Simulation summary

HF2⁻-induced splitting of B(OH)2-NHSiH3 (SiBN model cluster) at its B–N bond under aqueous conditions (plus 3 explicit H2O, etchant conc. 1 M, proceeding associatively) was studied in LC-ωPBE-D3(BJ)/SMD//B3LYP-D4 (remark: this method missed its lab check), where its Gibbs energy of the reactant complex relative to the separated reactants (25 °C) equals 24.6 kJ/mol, its Gibbs energy of the first transition state relative to the separated reactants (B-F forms and H transfer, 25 °C) equals 73.9 kJ/mol, its Gibbs energy of the first intermediate relative to the separated reactants (adduct, 25 °C) equals 43.5 kJ/mol, its Gibbs energy of the second transition state relative to the separated reactants (2 H transfers, 25 °C) equals 61.3 kJ/mol, its Gibbs energy of the second intermediate relative to the separated reactants (adduct, 25 °C) equals 4.7 kJ/mol and its Gibbs energy of the third transition state relative to the separated reactants (B-N breaks, 25 °C) equals 36.6 kJ/mol.
Within r²SCAN ΔSCF, a Zn atom (neighbours O at 1.94, 2.04 and 2.06 Å; H at 1.65 Å; nearest metal Zn at 2.82 Å; 1.65 Å from the defect) at an O vacancy holding one H (charge +1; as H on metal; the missing O was bonded to 2 In and 2 Zn; nearest metals Zn at 1.8 Å, Zn at 2.0 Å, In at 2.3 Å, In at 2.6 Å and Ga at 3.4 Å) in a-InGaZnO (In:Ga:Zn = 2:1:1) (remark: not checked against measurements; a learned potential made the glass; without the cell's charged background, about 0.2 eV higher per unit of positive charge) is found to have a core-level Zn 2p binding-energy shift (relative to its element's mean in the defect-free film) of 0.83 eV.
O interstitial near the amorphous SiO2/amorphous InGaZnO4 interface (0.4 Å into the amorphous InGaZnO4 from interface 2, bonded to 1 O + 1 Si at charge +1, bonded to 1 Si + 1 Zn at charge -2) was studied in TASK (remark: one site in one model; the defect moves or rebonds away from this site; the same calculation in HSE06 missed its lab check), where its effective correlation energy U (charge 0) equals 0.77 eV.
Within DFT-r2SCAN, a Ni-for-Co substitution (NiCo) in B20 cobalt monosilicide (remark: a doubtful electronic state; not checked against measurements) is found to have a lowest principal value of the elastic dipole (positive if it expands the crystal) of 0.6 eV, a middle principal value of the elastic dipole (positive if it expands the crystal) of 0.6 eV and a highest principal value of the elastic dipole (positive if it expands the crystal) of 1.5 eV.